Relaxed structures from a DFT study of these cases:
- Cu on Ga's site with added H near the interface of amorphous HfO2 on amorphous InGaZnO4
- Cu on Ga's site near the interface of amorphous HfO2 on amorphous InGaZnO4

They can include metastable forms and reference structures, such as a clean host or a free molecule. Learned potentials proposed many of the starting structures, and made any amorphous part.

A periodic cell (CuGa19Hf40In20O160Zn20, charge -2), relaxed in r2SCAN:
260
Lattice="11 0 0 0 11 0 0 0 26.3517" pbc="T T T"
O 7.89 1.054 0.05
O 6.081 8.38 0.105
In 1.754 9.297 0.237
O 4.395 5.708 0.442
O 5.208 0.061 0.451
Ga 0.873 4.346 0.711
O 3.467 8.253 0.684
In 9.539 2.158 0.915
O 10.367 5.58 0.862
Zn 5.282 2.009 1.002
O 0.239 7.944 1.115
O 7.637 9.79 1.53
Zn 7.003 7.49 1.609
O 7.199 5.411 1.727
In 4.876 9.558 1.835
O 0.762 10.287 1.826
In 1.891 1.038 1.901
In 9.711 9.565 1.865
O 0.776 2.851 1.976
O 1.862 5.38 1.961
Zn 7.307 0.594 2.118
O 3.673 2.143 2.152
Ga 9.02 5.507 2.239
O 6.668 2.405 2.344
In 3.69 6.581 2.267
O 8.816 7.459 2.29
Ga 0.69 6.776 2.482
O 9.304 0.818 2.639
O 9.246 3.648 2.653
O 5.411 7.751 2.801
O 3.219 10.455 2.794
Zn 2.96 3.753 2.872
Zn 6.265 4.179 3.005
O 2.012 7.838 3.135
O 4.522 4.827 3.425
O 5.859 10.854 3.409
O 10.483 5.926 3.622
Ga 1.634 9.631 3.569
Zn 4.254 0.946 3.692
In 0.128 3.842 3.801
Zn 8.204 2.456 3.937
O 10.382 9.28 3.91
O 1.236 0.633 4.073
In 9.166 7.606 4.535
In 10.207 0.359 4.618
O 2.019 4.028 4.557
O 7.708 6.011 4.585
In 5.861 7.236 4.812
O 3.752 6.808 4.852
O 7.359 8.702 4.946
Ga 6.843 10.415 4.881
O 6.768 3.358 4.964
O 8.178 0.712 5.239
O 10.209 2.631 5.19
O 3.771 1.777 5.341
O 2.176 9.481 5.386
In 3.715 4.795 5.511
Ga 7.287 4.826 5.96
Ga 3.035 7.997 6.024
In 2.073 0.62 6.074
Zn 5.431 2.168 6.103
O 5.662 5.641 6.346
O 5.965 0.095 6.357
O 9.937 7.499 6.476
O 0.01 10.682 6.46
O 4.788 8.476 6.641
Zn 0.438 8.746 6.807
Ga 10.678 3.025 6.955
O 1.799 7.281 7.135
Ga 7.718 0.944 7.164
O 0.123 4.743 7.41
O 8.394 4.863 7.431
O 3.391 4.376 7.523
Ga 4.853 10.122 7.522
O 1.065 1.902 7.561
O 6.558 2.362 7.614
Ga 9.817 6.078 7.593
O 9.27 2.09 7.746
O 3.15 10.796 7.713
Zn 5.458 7.013 7.799
Zn 1.843 5.544 8.035
O 8.463 10.494 8.025
In 10.409 0.302 8.396
O 7.141 7.314 8.672
O 0.652 9.505 8.8
In 7.931 3.354 8.989
Zn 2.121 2.124 9.13
Ga 4.5 4.298 9.093
O 5.737 10.449 9.053
O 4.614 6.141 9.305
O 10.247 6.732 9.329
Ga 2.477 9.943 9.294
O 3.563 8.541 9.386
In 7.458 9.234 9.372
O 4.03 2.559 9.513
Zn 5.568 1.239 9.728
O 2.175 5.567 9.997
O 7.443 1.618 10.058
O 6.258 4.28 10.073
Ga 10.915 8.386 10.093
O 2.335 0.413 10.348
O 10.348 0.876 10.358
Ga 3.15 7.126 10.435
O 9.313 3.891 10.472
In 6.389 6.508 10.542
O 9.31 9.124 10.646
Ga 9.693 5.664 10.736
O 1.439 2.764 10.882
O 1.418 8.033 11.117
O 6.669 8.546 11.207
In 8.624 0.632 11.382
Ga 1.662 4.492 11.436
Zn 0.812 0.587 11.615
O 8.225 6.26 11.64
In 3.381 1.951 11.65
O 5.348 1.482 11.771
Zn 6.486 3.083 11.805
O 0.029 5.262 11.945
O 4.489 6.806 11.864
O 3.369 4.08 12.115
In 9.836 3.299 12.488
In 8.457 8.366 12.494
Cu 5.857 10.592 12.461
O 0.262 9.987 12.61
O 4.211 9.69 12.73
O 7.973 2.208 12.835
Ga 4.397 5.308 12.903
O 7.773 10.548 12.932
Ga 1.014 8.347 12.969
Zn 5.416 8.267 13.135
O 10.707 1.554 13.165
O 6.094 4.527 13.189
O 2.511 1.05 13.316
O 10.34 7.51 13.372
O 1.978 6.739 13.494
O 1.041 3.91 13.684
Zn 7.691 5.776 13.693
O 7.078 7.582 13.825
O 9.33 4.646 14.027
Zn 10.305 10.709 14.009
Hf 0.206 5.755 14.148
Zn 3.262 10.359 14.174
Hf 7.312 1.002 14.549
Hf 1.33 2.139 14.489
O 4.197 5.541 14.75
O 1.792 8.894 14.782
O 5.57 2.284 15.061
O 4.667 8.268 15.239
Hf 2.97 7.186 15.28
O 8.881 10.901 15.281
Hf 5.626 4.267 15.383
O 0.58 0.327 15.545
O 8.323 2.377 15.711
O 7.288 5.24 15.75
O 6.052 10.88 15.772
O 2.79 2.616 15.873
O 1.625 5.688 15.855
O 10.17 6.027 15.948
O 10.961 2.772 15.968
O 3.285 10.774 16.079
Hf 9.158 4.271 16.194
Hf 4.492 1.282 16.533
Hf 9.869 1.147 16.552
Hf 5.802 9.028 16.69
Hf 1.275 9.76 16.723
O 7.499 8.072 16.908
O 2.386 7.886 17.164
O 10.781 8.275 17.15
O 5.323 4.254 17.332
Hf 1.734 3.354 17.513
Hf 0.581 6.425 17.451
O 10.876 4.35 17.664
O 10.423 10.616 17.817
O 5.068 7.398 17.86
O 8.296 4.605 17.982
O 5.825 1.476 18.053
Hf 6.732 6.099 18.095
Hf 9.009 8.756 18.137
O 9.291 1.99 18.308
O 3.44 2.276 18.285
O 2.215 10.281 18.373
O 5.087 9.912 18.495
O 2.105 5.143 18.574
O 7.946 10.419 18.567
O 0.996 2.013 18.734
Hf 3.536 8.509 18.993
Hf 5.202 3.223 19.15
O 8.098 7.173 19.177
Hf 9.814 3.785 19.304
O 10.577 6.128 19.333
Hf 9.649 0.434 19.643
Hf 6.287 0.242 19.732
Hf 2.54 0.847 19.699
O 5.826 5.294 19.67
O 1.652 7.776 19.7
O 9.957 8.916 19.982
O 6.828 2.508 20.168
O 4.544 1.267 20.386
Hf 1.376 5.771 20.383
O 0.489 0.164 20.622
O 8.627 4.783 20.55
O 4.26 7.591 20.638
O 2.992 9.923 20.619
O 0.41 4.045 20.747
O 9.666 2.215 20.774
O 4.151 3.831 20.793
O 8.091 0.173 20.927
Hf 9.247 6.697 20.904
Hf 0.778 9.118 21.042
O 2.258 1.993 21.409
O 5.973 9.912 21.437
Hf 4.676 5.721 21.573
Hf 7.537 3.529 21.735
O 0.151 7.025 21.763
Hf 0.364 2.249 21.878
O 7.89 7.827 21.855
O 2.55 5.937 21.99
Hf 4.177 9.215 22.249
Hf 4.122 2.33 22.323
O 6.513 5.199 22.271
Hf 7.894 9.777 22.394
O 2.073 8.687 22.605
O 10.064 9.542 22.574
O 4.025 0.212 22.842
O 6.157 2.42 22.877
O 8.953 5.646 22.871
O 5.087 7.375 23.081
O 4.151 4.286 23.213
O 8.71 2.896 23.271
O 0.596 0.813 23.451
O 0.398 3.397 23.527
Hf 1.53 6.961 23.459
Hf 7.244 6.72 23.561
O 8.516 0.111 24.01
O 7.25 8.762 24.114
O 3.262 2.112 24.296
Hf 9.677 4.428 24.363
Hf 10.395 10.412 24.38
O 3.963 9.253 24.516
O 6.123 0.309 24.556
Hf 7.306 2.001 24.588
O 0.093 6.019 24.605
O 2.953 6.336 24.707
Hf 4.125 0.231 24.869
O 5.894 5.824 24.885
O 0.616 8.623 24.887
Hf 1.195 2.055 25.002
Hf 4.003 4.343 25.179
O 8.483 6.356 25.264
Hf 4.587 7.407 25.337
O 8.219 3.623 25.617
O 5.569 3.053 25.724
Hf 7.264 10.028 25.795
O 10.794 0.799 25.921
O 10.734 3.329 25.927
Hf 10.153 7.271 25.878
O 9.302 9.249 25.909
O 2.251 3.693 25.991
O 2.381 0.374 26.097
Zn 6.827 4.83 26.283

A periodic cell (CuGa19Hf40In20O160Zn20, charge -2), relaxed in r2SCAN:
260
Lattice="11 0 0 0 11 0 0 0 26.3517" pbc="T T T"
O 7.878 1.055 0.043
O 6.069 8.384 0.106
In 1.739 9.305 0.245
O 4.385 5.71 0.432
O 5.196 0.059 0.456
Ga 0.858 4.348 0.715
O 3.455 8.26 0.679
In 9.511 2.164 0.912
O 10.355 5.589 0.867
Zn 5.261 2.009 0.99
O 0.221 7.953 1.122
O 7.618 9.798 1.536
Zn 6.985 7.482 1.601
O 7.183 5.411 1.723
In 4.87 9.56 1.844
O 0.746 10.291 1.837
In 1.875 1.04 1.912
In 9.693 9.569 1.873
O 0.771 2.856 1.984
O 1.847 5.385 1.962
Zn 7.279 0.587 2.141
O 3.662 2.143 2.163
Ga 9.003 5.512 2.243
In 3.67 6.586 2.242
O 6.654 2.405 2.311
O 8.794 7.465 2.298
Ga 0.674 6.781 2.485
O 9.238 3.654 2.648
O 9.278 0.835 2.658
O 5.392 7.747 2.798
O 3.209 10.45 2.803
Zn 2.951 3.76 2.875
Zn 6.238 4.173 2.993
O 2.002 7.839 3.137
O 4.502 4.855 3.426
O 5.85 10.85 3.462
O 10.469 5.931 3.627
Ga 1.629 9.629 3.586
Zn 4.239 0.942 3.694
In 0.114 3.846 3.804
Zn 8.196 2.439 3.913
O 10.351 9.287 3.924
O 1.224 0.612 4.09
In 9.139 7.612 4.541
In 10.186 0.36 4.638
O 2.009 4.021 4.563
O 7.701 6.005 4.58
In 5.844 7.211 4.796
O 6.749 3.354 4.901
O 3.732 6.826 4.902
O 7.323 8.692 4.985
Ga 6.822 10.415 4.951
O 10.206 2.623 5.19
O 8.154 0.718 5.268
O 3.754 1.747 5.356
O 2.144 9.459 5.418
In 3.686 4.808 5.528
Ga 7.28 4.788 5.935
In 2.054 0.613 6.097
Zn 5.405 2.177 6.09
Ga 3.034 8.002 6.093
O 5.659 5.61 6.327
O 5.968 0.086 6.462
O 9.937 7.503 6.475
O 10.997 10.704 6.489
O 4.783 8.464 6.718
Zn 0.424 8.762 6.797
Ga 10.677 3.019 6.953
Ga 7.72 0.992 7.205
O 1.807 7.324 7.245
O 0.123 4.743 7.379
O 8.388 4.859 7.406
O 6.575 2.462 7.523
O 3.353 4.414 7.542
O 1.059 1.905 7.589
Ga 9.808 6.066 7.571
Ga 4.846 10.104 7.588
O 3.14 10.769 7.736
O 9.272 2.105 7.763
Zn 5.53 6.957 7.774
O 8.461 10.472 7.972
Zn 1.804 5.548 8.074
In 10.383 0.317 8.437
O 7.193 7.254 8.683
O 0.629 9.501 8.807
In 7.874 3.397 8.981
Zn 2.076 2.144 9.178
Ga 4.385 4.353 9.162
O 5.69 10.384 9.187
O 4.615 6.202 9.296
O 10.286 6.668 9.311
In 7.57 9.174 9.317
Ga 2.413 9.952 9.295
O 3.991 2.571 9.511
O 3.591 8.629 9.575
Zn 5.528 1.301 9.771
O 7.432 1.506 9.8
O 2.266 5.461 10.043
O 6.212 4.293 10.106
Ga 10.944 8.317 10.07
O 2.275 0.415 10.361
O 10.23 0.869 10.405
O 9.25 3.889 10.475
Ga 3.151 7.092 10.47
In 6.382 6.515 10.574
O 9.344 9.035 10.6
Ga 9.679 5.654 10.739
Cu 4.899 9.877 10.947
O 1.431 2.733 10.953
O 1.419 7.963 11.116
O 6.676 8.597 11.161
In 8.415 0.654 11.335
Zn 0.732 0.609 11.611
Ga 1.68 4.445 11.553
O 8.23 6.291 11.649
In 3.411 1.907 11.674
O 5.402 1.546 11.773
Zn 6.398 3.188 11.886
O 0.014 5.238 11.938
O 4.515 6.809 11.866
O 3.438 4.053 12.131
In 9.804 3.278 12.47
In 8.518 8.405 12.484
O 0.312 10 12.638
O 4.239 9.628 12.689
O 7.926 2.218 12.792
Ga 4.385 5.341 12.935
Ga 1.039 8.356 12.975
O 8.14 10.537 13.024
O 10.709 1.584 13.211
O 6.114 4.611 13.226
Zn 5.513 8.378 13.23
O 2.561 1.042 13.351
O 10.374 7.505 13.373
O 2.007 6.731 13.49
O 1.125 3.93 13.643
Zn 7.729 5.828 13.72
O 7.145 7.649 13.833
Zn 10.147 10.723 13.913
O 9.352 4.641 14.021
Hf 0.219 5.752 14.139
Zn 3.288 10.348 14.128
Hf 1.344 2.137 14.476
Hf 7.364 1.002 14.562
O 4.202 5.544 14.78
O 1.829 8.893 14.776
O 5.613 2.301 15.059
O 4.686 8.281 15.227
Hf 2.985 7.189 15.29
Hf 5.652 4.281 15.39
O 8.875 10.902 15.404
O 0.601 0.343 15.55
O 8.367 2.39 15.675
O 7.311 5.265 15.747
O 6.056 10.88 15.702
O 2.814 2.623 15.866
O 1.627 5.694 15.856
O 10.177 6.04 15.936
O 0.007 2.811 15.959
O 3.325 10.764 16.051
Hf 9.177 4.285 16.197
Hf 4.491 1.299 16.506
Hf 9.923 1.161 16.562
Hf 5.807 9.054 16.693
Hf 1.289 9.776 16.698
O 7.502 8.101 16.905
O 10.789 8.294 17.137
O 2.394 7.891 17.164
O 5.348 4.277 17.338
Hf 0.583 6.443 17.449
Hf 1.737 3.372 17.492
O 10.876 4.37 17.664
O 5.069 7.411 17.845
O 10.436 10.63 17.841
O 5.818 1.478 18.035
O 8.299 4.619 17.979
Hf 6.731 6.114 18.098
Hf 9.016 8.782 18.127
O 9.298 2.012 18.303
O 3.442 2.296 18.276
O 2.233 10.3 18.349
O 5.096 9.918 18.495
O 2.105 5.16 18.569
O 7.946 10.435 18.577
O 0.999 2.023 18.707
Hf 3.533 8.522 18.987
Hf 5.2 3.231 19.143
O 8.101 7.191 19.167
Hf 9.814 3.808 19.305
O 10.576 6.138 19.33
Hf 9.639 0.459 19.642
Hf 6.284 0.254 19.732
Hf 2.535 0.863 19.683
O 5.824 5.311 19.673
O 1.647 7.79 19.692
O 9.953 8.91 19.984
O 6.826 2.514 20.156
O 4.538 1.277 20.376
Hf 1.375 5.783 20.378
O 8.621 4.802 20.55
O 0.479 0.178 20.616
O 4.255 7.603 20.631
O 2.982 9.935 20.61
O 0.413 4.055 20.745
O 9.659 2.237 20.775
O 4.151 3.839 20.787
O 8.086 0.189 20.934
Hf 9.245 6.721 20.896
Hf 0.772 9.131 21.037
O 2.252 2.003 21.4
O 5.966 9.924 21.433
Hf 4.673 5.731 21.569
Hf 7.533 3.537 21.728
O 0.149 7.035 21.76
Hf 0.36 2.26 21.878
O 7.879 7.837 21.85
O 2.548 5.95 21.987
Hf 4.168 9.225 22.241
Hf 4.114 2.338 22.318
O 6.508 5.204 22.271
Hf 7.885 9.787 22.393
O 2.065 8.699 22.601
O 10.055 9.55 22.574
O 4.014 0.221 22.839
O 6.15 2.424 22.867
O 8.951 5.66 22.871
O 5.079 7.383 23.075
O 4.141 4.291 23.207
O 8.699 2.909 23.269
O 0.585 0.822 23.452
O 0.389 3.406 23.529
Hf 1.521 6.972 23.455
Hf 7.241 6.727 23.557
O 8.504 0.119 24.008
O 7.241 8.77 24.114
O 3.249 2.119 24.292
Hf 9.667 4.438 24.363
Hf 10.383 10.419 24.381
O 3.957 9.259 24.508
O 6.108 0.317 24.559
Hf 7.295 2.006 24.584
O 0.087 6.028 24.606
O 2.945 6.343 24.702
Hf 4.111 0.237 24.865
O 5.888 5.834 24.879
O 0.605 8.633 24.89
Hf 1.182 2.061 25.006
Hf 3.987 4.348 25.172
O 8.476 6.361 25.264
Hf 4.58 7.414 25.326
O 8.208 3.626 25.617
O 5.553 3.058 25.716
Hf 7.252 10.036 25.796
O 10.781 0.804 25.924
O 10.72 3.334 25.931
Hf 10.144 7.278 25.878
O 9.289 9.256 25.913
O 2.238 3.699 25.992
O 2.371 0.381 26.102
Zn 6.812 4.831 26.278

A periodic cell (CuGa19Hf40In20O160Zn20, charge -1, net moment 1 μB), relaxed in r2SCAN:
260
Lattice="11 0 0 0 11 0 0 0 26.3517" pbc="T T T"
O 7.88 1.062 0.065
O 6.063 8.399 0.109
In 1.732 9.32 0.243
O 4.389 5.712 0.432
O 5.194 0.083 0.471
Ga 0.87 4.345 0.717
O 3.449 8.273 0.672
In 9.539 2.159 0.908
O 10.377 5.6 0.886
Zn 5.254 2.025 0.999
O 0.216 7.967 1.128
O 7.63 9.794 1.539
Zn 6.986 7.489 1.588
O 7.184 5.417 1.707
In 4.862 9.571 1.835
In 1.89 1.05 1.918
In 9.701 9.565 1.871
O 0.753 10.301 1.856
O 0.757 2.85 1.986
O 1.854 5.377 1.978
Zn 7.275 0.596 2.115
O 3.668 2.164 2.195
Ga 9.002 5.515 2.244
In 3.655 6.607 2.204
O 8.788 7.462 2.309
O 6.626 2.415 2.369
Ga 0.668 6.779 2.482
O 9.264 0.861 2.671
O 9.231 3.663 2.651
O 5.378 7.75 2.785
O 3.216 10.461 2.825
Zn 2.969 3.787 2.899
Zn 6.215 4.199 2.959
O 2.002 7.836 3.137
O 4.517 4.905 3.47
O 5.855 10.852 3.452
O 10.472 5.936 3.64
Ga 1.64 9.629 3.59
Zn 4.249 0.952 3.716
In 0.112 3.848 3.801
Zn 8.171 2.449 3.887
O 10.337 9.296 3.93
O 1.229 0.629 4.105
O 7.691 5.982 4.54
In 9.133 7.611 4.53
In 10.193 0.374 4.623
O 2.007 4.025 4.576
In 5.82 7.183 4.757
Ga 6.817 10.386 4.929
O 6.767 3.293 5.014
O 3.713 6.87 4.97
O 7.299 8.658 5.003
O 10.191 2.645 5.2
O 8.161 0.683 5.27
O 3.761 1.743 5.392
O 2.119 9.469 5.438
In 3.652 4.848 5.557
Ga 7.283 4.809 5.914
In 2.046 0.627 6.105
Zn 5.426 2.172 6.114
Ga 3.041 8.053 6.164
O 5.662 5.618 6.322
O 5.983 0.073 6.445
O 9.927 7.526 6.474
O 10.971 10.73 6.503
O 4.777 8.504 6.798
Zn 0.404 8.797 6.802
Ga 10.635 3.064 6.957
Ga 7.739 0.989 7.147
O 0.09 4.782 7.406
O 8.365 4.881 7.403
O 1.816 7.43 7.361
O 1.012 1.931 7.595
O 3.295 4.518 7.563
Ga 9.772 6.11 7.591
Ga 4.872 10.15 7.624
O 6.488 2.307 7.706
Zn 5.594 6.973 7.744
O 3.143 10.77 7.746
O 9.214 2.151 7.77
Zn 1.75 5.624 8.107
O 8.448 10.575 8.102
In 10.405 0.384 8.448
O 7.251 7.262 8.673
O 0.621 9.554 8.841
In 7.842 3.478 8.995
Zn 2.027 2.244 9.168
Ga 4.24 4.512 9.24
O 5.731 10.51 9.215
O 4.587 6.385 9.274
O 10.308 6.708 9.313
In 7.571 9.175 9.327
Ga 2.403 9.99 9.305
Zn 5.546 1.5 9.494
O 3.928 2.674 9.506
O 3.678 8.844 9.857
O 6.114 4.385 10.038
O 2.396 5.448 10.073
Ga 10.938 8.359 10.092
O 7.35 1.844 10.2
O 2.227 0.472 10.333
O 10.198 0.908 10.421
O 9.277 3.934 10.453
Ga 3.204 7.172 10.513
In 6.378 6.535 10.558
O 9.323 9.054 10.629
Ga 9.716 5.683 10.744
O 1.37 2.781 10.941
Cu 4.993 10.095 11.044
O 1.425 7.94 11.098
O 6.625 8.654 11.145
In 8.424 0.562 11.363
Zn 0.718 0.602 11.616
O 5.264 1.179 11.579
In 3.364 1.902 11.612
Ga 1.706 4.457 11.601
O 8.236 6.316 11.607
Zn 6.416 2.893 11.814
O 0.049 5.272 11.927
O 4.56 6.772 11.895
O 3.471 3.994 12.117
In 9.802 3.215 12.404
In 8.519 8.366 12.524
O 0.311 9.967 12.603
O 4.304 9.604 12.706
O 7.931 2.098 12.883
Ga 4.484 5.244 12.891
Ga 1.049 8.33 12.975
O 6.148 4.41 13.141
O 8.15 10.453 13.055
O 10.732 1.562 13.204
O 2.57 1.014 13.316
Zn 5.5 8.284 13.274
O 10.381 7.489 13.373
O 2.016 6.702 13.466
O 1.175 3.915 13.604
Zn 7.726 5.696 13.637
O 7.133 7.518 13.791
Zn 10.207 10.691 13.939
O 9.392 4.575 13.968
Hf 0.227 5.719 14.117
Zn 3.303 10.337 14.12
Hf 1.381 2.127 14.461
Hf 7.414 0.945 14.622
O 4.261 5.506 14.726
O 1.865 8.865 14.742
O 5.64 2.234 15.071
O 4.705 8.234 15.221
Hf 3.004 7.135 15.261
Hf 5.67 4.216 15.381
O 8.94 10.855 15.429
O 0.643 0.312 15.533
O 8.412 2.339 15.716
O 7.346 5.172 15.655
O 6.08 10.824 15.732
O 2.853 2.594 15.85
O 1.651 5.651 15.836
O 0.056 2.791 15.942
O 10.194 6.003 15.906
O 3.344 10.722 16.043
Hf 9.19 4.253 16.176
Hf 4.511 1.251 16.519
Hf 9.983 1.14 16.579
Hf 5.817 9.01 16.705
Hf 1.32 9.739 16.691
O 7.516 8.064 16.902
O 2.41 7.858 17.136
O 10.805 8.264 17.12
O 5.388 4.261 17.33
Hf 0.596 6.411 17.428
Hf 1.759 3.349 17.475
O 10.888 4.342 17.654
O 10.468 10.601 17.849
O 5.075 7.382 17.856
O 5.843 1.457 18.039
O 8.31 4.616 17.951
Hf 6.741 6.094 18.123
Hf 9.036 8.762 18.121
O 9.325 1.992 18.306
O 3.465 2.276 18.267
O 2.258 10.272 18.34
O 5.109 9.897 18.496
O 2.116 5.141 18.555
O 7.966 10.411 18.577
O 1.022 1.984 18.67
Hf 3.546 8.497 18.986
Hf 5.215 3.209 19.142
O 8.108 7.182 19.174
Hf 9.823 3.796 19.299
O 10.589 6.122 19.316
Hf 9.653 0.439 19.645
Hf 6.3 0.233 19.73
Hf 2.55 0.842 19.677
O 5.836 5.294 19.684
O 1.664 7.773 19.683
O 9.97 8.883 19.981
O 6.84 2.506 20.159
O 4.553 1.263 20.372
Hf 1.386 5.766 20.365
O 8.63 4.794 20.539
O 0.496 0.163 20.613
O 4.267 7.589 20.635
O 2.99 9.919 20.608
O 0.427 4.035 20.727
O 9.676 2.221 20.771
O 4.164 3.825 20.784
O 8.097 0.174 20.933
Hf 9.258 6.716 20.89
Hf 0.791 9.114 21.028
O 2.265 1.99 21.388
O 5.976 9.912 21.436
Hf 4.68 5.717 21.573
Hf 7.544 3.534 21.727
O 0.163 7.022 21.751
Hf 0.374 2.246 21.873
O 7.894 7.829 21.854
O 2.554 5.932 21.98
Hf 4.178 9.219 22.241
Hf 4.125 2.328 22.313
O 6.516 5.199 22.275
Hf 7.892 9.778 22.396
O 2.075 8.686 22.6
O 10.059 9.548 22.574
O 4.027 0.218 22.838
O 6.162 2.42 22.874
O 8.96 5.649 22.867
O 5.085 7.381 23.08
O 4.151 4.283 23.206
O 8.714 2.896 23.262
Hf 1.532 6.957 23.444
O 0.6 0.815 23.454
O 0.404 3.399 23.523
Hf 7.252 6.721 23.555
O 8.509 0.117 24.02
O 7.248 8.763 24.119
O 3.258 2.116 24.293
Hf 9.684 4.428 24.349
Hf 10.394 10.415 24.374
O 3.962 9.262 24.507
O 6.116 0.312 24.571
Hf 7.311 1.999 24.579
O 0.099 6.022 24.606
O 2.956 6.337 24.7
Hf 4.121 0.238 24.866
O 5.895 5.836 24.88
O 0.612 8.632 24.891
Hf 1.195 2.061 25.004
Hf 3.997 4.347 25.17
O 8.487 6.36 25.266
Hf 4.586 7.418 25.312
O 8.224 3.62 25.607
O 5.563 3.065 25.73
Hf 7.268 10.031 25.796
O 10.792 0.804 25.926
O 10.735 3.34 25.929
Hf 10.156 7.275 25.873
O 9.299 9.254 25.915
O 2.254 3.692 26.004
O 2.382 0.387 26.114
Zn 6.833 4.828 26.259
